DFT results

According to r2SCAN-D4//ωB97X-D3(BJ), dissociative electron ionization of gaseous Ru(allyl) to the allyl cation, a neutral ruthenium atom and 2 electrons (remark: not checked against measurements; an atom's spin-orbit lowering may be too small) has a thermochemical threshold at 0 K of 10.96 eV.
At the DFT (r2SCAN) level, F on O's site in amorphous Ga-Zn oxide (Ga:Zn = 1:5) (at an O site originally bonded to Ga at 1.84 Å, Zn at 1.96 Å, Zn at 2.06 Å, Zn at 2.15 Å) (remark: a learned potential made the glass; not checked against measurements; one site in one model) shows a reaction energy for filling the oxygen vacancy with ½F₂ (charge state 0 → +1, Fermi level at the CBM, negative if favorable) of -4.28 eV and a reaction energy for filling the oxygen vacancy with ½F₂ (charge state +2 → +1, Fermi level at the CBM, negative if favorable) of -5.36 eV.